crystal, symmetry, system, method, remark, result
Cu2GeLa2Si(10-12) surface, "P-6m2, hexagonal", "terminated by CuGe over 2 La and, on the other side, terminated by CuSi over 2 La", DFT-r2SCAN, -, "avg. surface energy γs 1.07 J/m²; average of the principal surface stresses (mean of both faces, tension positive) 0.7 N/m"
GaSe1−xSx (x = 0.375), "P63/mmc, hexagonal", randomly mixed alloy, DFT-HSE06, -, Ec(K) − E_VBM 2.28 eV
ordered Ga0.25Al0.75As, "P-43m, cubic", "Eu-for-Ga substitution (Eu_{Ga}), in the growth that favours it most", r2SCAN with HSE06 band edges, -, E_form (EF at midgap) 2.35 eV
δ-InNi(100) surface, "Pm-3m, cubic", terminated by half a plane of In over Ni, DFT-r2SCAN, -, WF 4.00 eV
Gd0.125Y0.875NbO4, C2/c, random alloy, DFT-HSE06, -, calculated energy gap 5.23 eV
β-Ga2O3, "C2/m, monoclinic", Ca-for-Ga substitution complexed with a Ge-for-Ga substitution (Ca_{Ga}–Ge_{Ga}), DFT-HSE06, -, binding energy for (Ca_{Ga}-Ge_{Ga})^• from Ca_{Ga}^× + Ge_{Ga}^• (positive = bound) 0.23 eV; binding energy for (Ca_{Ga}-Ge_{Ga})^× from Ca_{Ga}′ + Ge_{Ga}^• (positive = bound) 0.50 eV
La5O2NS4, C2/m, C on N's site, r2SCAN with HSE06 band edges, further charges may be stable, emission FWHM at 300 K for hole capture in charge state -1 0.42 eV
FHfKS2, "P21/m, monoclinic", H in an interstitial position (H_{i}), DFT-HSE06, -, (+/−) transition level above the valence band 2.48 eV; (+/−) transition level below the conduction band 0.27 eV
CoF2(331) surface, "Fm-3m, cubic", "terminated by half a plane of F over half a plane of Co, half a plane of F and F", r2SCAN+U, -, occupied surface-state energy relative to the VBM 0.13 eV; lowest empty surface level below the bottom of the conduction band 0.41 eV; scalar surface stress ½ Tr f (positive if tensile) 2.2 N/m
Ge2Sc, "Cmcm, orthorhombic", dilute B-for-Ge substitution (B_{Ge}), DFT-r2SCAN, -, enthalpy of solution at saturation 1.75 eV; solute misfit volume -10.1 Å³ per solute atom
zinc-blende SiGe, F-43m, "As on Si's site next to B on Ge's site, an ordered alloy", DFT-r2SCAN, -, binding energy for (As_{Si}-B_{Ge})^× from As_{Si}^• + B_{Ge}′ (positive = bound) 0.27 eV
FeGaGe, "Fddd, orthorhombic", "neutral vacant Ga site (Va_{Ga}), Ga-rich", DFT-r2SCAN, -, energy of formation 1.39 eV